First-principles data

## YCu6O8Cl (Fm-3m, #225)
r2SCAN meta-GGA results
Weiss temperature: 89 K

## La2Cu2Ge (C2/m)
r2SCAN meta-GGA results
density of states at the Fermi level: 0.56 per eV per atom
γ_bare: 6.60 mJ/(mol K²)

## Pd/Cd2SeTe(001) metal-semiconductor junction
r2SCAN with HSE06 band edges results
remark: this method failed a lab check: a barrier's change between two contacts on one III–V crystal; this method failed a lab check: a barrier's change between two nitrides or other such compounds on Si or Ge
electron Schottky barrier: 0.19 eV

## ordered W0.75Mo0.25Te1.5Se0.5 (P3m1, #156), electrons in the conduction band
HSE06 + spin-orbit coupling results
maximum PF/τ at room temperature: 3.7 ×10¹⁰ W/(m K² s)
maximum PF/τ at 600 K: 7.5 ×10¹⁰ W/(m K² s)
maximum PF/τ at 900 K: 10 ×10¹⁰ W/(m K² s)

## In6WO12 (R-3, #148), Eu atom occupying an In lattice site, at the defect's most favorable μ limit
r2SCAN with HSE06 band edges results
formation energy with the Fermi level at midgap: 0.80 eV

## C16H4N2S2F6 (P-1)
r2SCAN+rVV10 shifted to the HSE06 gap results
photovoltaic efficiency limit of a 0.5 μm film from direct optical transitions: 3.0 %

## Ti2Co2Ag (P4/mbm, #127)
r2SCAN meta-GGA results
mean spins by Hirshfeld partitioning (Co): 0.61 μB

## Ti2FeNiSb2 (R3m, #160)
HSE06 + spin-orbit coupling results
undoped Seebeck coefficient at 900 K: 248 μV/K

## SrPdCuSb2 (P4/nmm, #129)
r2SCAN meta-GGA results
universal anisotropy: 0.31

## Mo2Rh2Pt5 (C2/m, #12)
r2SCAN meta-GGA results
EFG asymmetry (Mo): 0.21

## Mg5Pd6Au (Immm, #71), 197Au Mössbauer spectroscopy
r2SCAN meta-GGA results
gold quadrupole splitting Δ: -1.00 mm/s
EFG tensor eigenvalue Vzz for Au: -9.33 ×10²¹ V/m²
EFG asymmetry (Au): 0.21

## cubic HfV2O7 (Pa-3, #205), antisite vanadium on the Hf sublattice, at the defect's most favorable μ limit
r2SCAN with HSE06 band edges results
E_f(q = +1, EF = E_VBM): -2.04 eV
E_f(q = 0, EF = E_VBM): 0.43 eV
E_f(q = -1, EF = E_VBM): 3.49 eV
E_f(q = -2, EF = E_VBM): 7.35 eV

## ErPaN2Se (I4mm, #107)
r2SCAN meta-GGA results
remark: 4f levels left out
formation energy with SOC: -2.069 eV per atom

## Sr2InF7 (P21/c, #14), holes in the valence band
HSE06 + spin-orbit coupling results
remark: The holes are so heavy that they may hop rather than move in bands, which the calculation assumes
maximum PF/τ at room temperature: 2.1 ×10¹⁰ W/(m K² s)
maximum PF/τ at 600 K: 2.0 ×10¹⁰ W/(m K² s)

## LaTiTaO6 (Pna21, #33)
r2SCAN meta-GGA results
electron effective mass including polaronic renormalisation: 7.0 mₑ

## GaS (P-6m2), holes
r2SCAN + spin-orbit coupling results
thermoelectric power (TEP) at 900 K with doping of 1e+21 per cubic centimetre: 80 μV/K

## Sr2Au2Al (C2/c)
r2SCAN meta-GGA results
EFG tensor eigenvalue Vzz for Au: 26.0 ×10²¹ V/m²
EFG asymmetry (Au): 0.19

## Rb2HgZn2Br6 (P-1, #2)
r2SCAN+rVV10 results
EFG tensor eigenvalue Vzz for Hg: -7.11 ×10²¹ V/m²
EFG asymmetry (Hg): 0.62

## AgFeO4 (P-1, #2)
r2SCAN+U results
average volume per atom: 11.9 Å³/atom

## paraguanajuatite (Bi2Se3)
r2SCAN + spin-orbit coupling results
remark: The undoped crystal's own electrons and holes change the coefficient by 10 μV/K or more up to 10¹⁸ per cm³ at 300 K, up to 10¹⁹ at 600 K and up to 10²⁰ at 900 K, and the second set's often at heavier doping and lower temperature too. Those values, of which some even have their sign reversed, hang on the gap, and on giving electrons and holes the same relaxation time. r2SCAN usually makes a gap too narrow. HSE06 gives these bands a gap of 0.09 eV
undoped Seebeck coefficient at 600 K: -34 μV/K
undoped Seebeck coefficient at 900 K: -16 μV/K

## La4CoCu3 (P4/mmm, #123)
r2SCAN + spin-orbit coupling results
magnetic anisotropy constant K: 0.017 MJ/m³
magnetocrystalline anisotropy (MCA): 0.021 meV per magnetic atom

## ZnSeF (C2)
r2SCAN meta-GGA results
one-dimensional rms displacement of Zn atoms at 0 K: 0.051 angstrom
one-dimensional rms displacement of Se atoms at 0 K: 0.048 angstrom
one-dimensional rms displacement of F atoms at 0 K: 0.076 angstrom

## Ce6TaO12 (R-3, #148)
r2SCAN+U results
band center ε_4f − EF of occupied Ce states: -0.73 eV

## Ni3Pt4Ga2 (C2/m, #12)
r2SCAN + spin-orbit coupling results
theoretical maximum energy product: 9 kJ/m³